Compound  Symmetry  System  Functional  Remark  Result
Na6ZnGa2  C2/m, monoclinic  -  DFT (PBE)  -  N(E) within ~0.2 eV of EF 0.400 states/eV per atom
TaNbMoC3  Imm2, orthorhombic  -  DFT (PBE)  -  N(E) within ~0.2 eV of EF 0.413 states/eV per atom
ZrWC  P3m1, trigonal  -  SCAN  -  N(E) within ~0.2 eV of EF 0.350 states/eV per atom; Fermi-surface average of vF 2.182 10⁵ m/s
TiCo2Ga  P4/mmm, tetragonal  at the lattice parameters of TiCo2Al  DFT (PBEsol)  -  N(E) within ~0.2 eV of EF 0.637 states/eV per atom; Fermi-surface average of vF 2.773 10⁵ m/s; spin polarisation near the Fermi level 20.67 %; max. atomic spin moment ms 0.392 μB
MnAlPb  P4/nmm  -  DFT (PBEsol)  -  N(E) within ~0.2 eV of EF 0.509 states/eV per atom; spin polarisation near the Fermi level 8.91 %; max. atomic spin moment ms 2.278 μB
Fe2CoPd  P4/mmm  -  DFT-LDA  -  N(E) within ~0.2 eV of EF 0.999 states/eV per atom; Fermi-surface average of vF 3.552 10⁵ m/s; spin polarisation near the Fermi level -61.75 %; max. atomic spin moment ms 2.697 μB
PtAuPd2Zn4  Pmmm, orthorhombic  -  RPBE  -  N(E) within ~0.2 eV of EF 0.267 states/eV per atom
Na6CS  Pmmm, orthorhombic  -  DFT (PBE)  -  N(E) within ~0.2 eV of EF 0.302 states/eV per atom
TaVF  Cm, monoclinic  +3% isotropic strain within the (001) plane  RPBE  -  N(E) within ~0.2 eV of EF 0.651 states/eV per atom; Fermi-surface average of vF 3.273 10⁵ m/s
SnCuO2  -  ultrathin sheet, uniaxial Δa/a0 = +1.6%, with a the shortest lattice vector  PW91  doubtful  N(E) within ~0.2 eV of EF 0.241 states/eV per atom
Co2Cu3  R-3m, rhombohedral  -  LAK  -  N(E) within ~0.2 eV of EF 0.471 states/eV per atom; spin polarisation near the Fermi level -45.50 %; max. atomic spin moment ms 1.963 μB
MnCo2  P-3m1  -  r2SCAN meta-GGA  -  N(E) within ~0.2 eV of EF 1.492 states/eV per atom; Fermi-surface average of vF 2.941 10⁵ m/s
HfTiNbN3  P3m1  -1.6% biaxial strain in the (0001) plane  r2SCAN meta-GGA  -  N(E) within ~0.2 eV of EF 0.393 states/eV per atom
GdB6  Pm-3m  -  DFT (PBEsol)  doubtful  N(E) within ~0.2 eV of EF 0.277 states/eV per atom; spin polarisation near the Fermi level -67.61 %
MoReS3Te  P3m1, trigonal  at a pressure of 2 GPa  DFT-LDA  -  N(E) within ~0.2 eV of EF 0.560 states/eV per atom; max. atomic spin moment ms 0.005 μB
TaMoO4  -  ultrathin sheet, -1.5% in-plane biaxial strain  LDA+U  -  N(E) within ~0.2 eV of EF 0.318 states/eV per atom
ordered PdSi0.25Ge0.75  I4mm, tetragonal  uniaxial strain ∥ [100]: -0.8%  PBE+rVV10L  -  N(E) within ~0.2 eV of EF 0.260 states/eV per atom; elastic strain energy 0.617 meV per atom; applied uniaxial stress (σ > 0 for tension) -1.572 GPa
HfMoCSi  R3m  -  LAK  -  N(E) within ~0.2 eV of EF 0.274 states/eV per atom; Fermi-surface average of vF 3.729 10⁵ m/s
CaVSi  P4/nmm, tetragonal  at the lattice parameters of CaMnSi  r2SCAN meta-GGA  -  N(E) within ~0.2 eV of EF 0.692 states/eV per atom
Si4Ge3C  P-43m, cubic  -  DFT (PBEsol)  doubtful  N(E) within ~0.2 eV of EF 0.057 states/eV per atom
hcp Cu  P63/mmc  +1.6% biaxial strain in the (0001) plane  DFT (PBEsol)  -  N(E) within ~0.2 eV of EF 0.320 states/eV per atom; Fermi-surface average of vF 9.987 10⁵ m/s; elastic strain energy 5.049 meV per atom
InAgTe2  P-421m, tetragonal  (100) in-plane biaxial strain of +4.5%, no out-of-plane cell relaxation  vdW-DF-cx  doubtful  N(E) within ~0.2 eV of EF 0.298 states/eV per atom
PtPd2NiGe4  Pm, monoclinic  -  r2SCAN meta-GGA  -  N(E) within ~0.2 eV of EF 0.296 states/eV per atom
AgMo3  P4/mmm  -  DFT (PBEsol)  -  N(E) within ~0.2 eV of EF 0.924 states/eV per atom; VRH shear modulus G 69.82 GPa; polycrystalline Young's modulus (Hill) 188.3 GPa; second-order elastic constant C11 257.9 GPa; second-order elastic constant C12 189.4 GPa; second-order elastic constant C13 179.2 GPa